Computed values

orthorhombic V3B2 (Cmcm) | DFT-LDA | calculated band gap 0.00 eV; vs expt.: V3B2 (P4/mbm): band gap 0 eV (metallic, no gap)
trigonal ordered Hf0.5Ti0.5As0.5P0.5 (P-3m1), lead replacing arsenic, substituted fraction x = 1/8 | optB88-vdW (remark: doubtful: it includes the strain energy of another functional's geometry) | substitution energy 2.41 eV
ordered Zr0.25Ti0.75SSe, free-standing 2D crystal | HSE03 | calculated band gap 0.16 eV
orthorhombic TaMoS2Se2 (Pmc2_1) | rVV10 | volume 20.9 Å³/atom
Bi5SbS3Te6, selenium replacing tellurium (site 2 of 6) in a sheet, substituted fraction x = 1/12 | MS0 (remark: doubtful) | electron affinity 4.38 eV
NbSe2I2, neutral Nb vacancy in a sheet, 30-atom cell | SCAN+rVV10 (remark: doubtful) | work function 5.42 eV
orthorhombic SbN2F5 (Immm), arsenic replacing nitrogen, substituted fraction x = 1/8 | DFT-LDA (remark: doubtful: it includes the strain energy of another functional's geometry) | substitution energy 3.01 eV
hexagonal ScCr6Ge6(10-11) surface (P6/mmm), film 11.5 angstroms in thickness | HISS (remark: doubtful: the cells may be in different spin or electronic states, so their differences needn't come from the stated change) | density of states within about 0.2 eV of the Fermi level 0.355 states/eV per atom